Simulation summary

At the DFT (r2SCAN) level, MgLu2S4 thiospinel shows an EFG tensor eigenvalue V_zz for Lu of 0.64 ×10²¹ V/m², an EFG asymmetry parameter η at the Lu site of 0.00, a magnitude of the Lu quadrupole coupling constant of 53.7 MHz, a highest NQR transition frequency for Lu of 11.5 MHz, an EFG tensor eigenvalue V_zz for Mg of 0.00 ×10²¹ V/m² and an EFG tensor eigenvalue V_zz for S of 2.67 ×10²¹ V/m².

According to DFT (r2SCAN), SnBe2GeAs4 (I-4) has an EFG tensor eigenvalue V_zz for As of -20.4 ×10²¹ V/m², an EFG asymmetry parameter η at the As site of 0.57, a magnitude of the As quadrupole coupling constant of 153 MHz and a highest NQR transition frequency for As of 80.7 MHz.